hybrid DFT (HSE06) gives a (100) slab of Fe4CoPt3 [I4/mmm, tetragonal] (film 9.4 angstroms in thickness) (remark: doubtful: the cells may be in different spin or electronic states, so their differences needn't come from the stated change) a net spin moment of 2.06 μ_B/atom.

optB88-vdW predicts that substitutional Zn on the As site (next to 6 Zr) in HfZrSbAs [P-3m1, trigonal] (1 out of 8) has a density of electronic states g(E) within roughly 0.4 eV on either side of the Fermi level of 0.435 states/eV per atom.

DFT (LDA) gives BaSn2Te3 [P-1] (remark: doubtful: it includes the strain energy of another functional's geometry) a heat of formation of -0.73 eV atom⁻¹.

DFT-PBEsol gives a neutral missing Au atom (next to 5 In and 3 Sb) in Au4In3Sn3Sb2 [Cm, monoclinic] (simulation box of 36 atoms) a mean outward relaxation of the nearest neighbours around the defect of -0.149 Å and a greatest distance moved by any host atom of 0.208 Å.